triclinic Sr16Bi7PdPtSc7O48 in No. 2 by r²SCAN => bulk modulus 143 GPa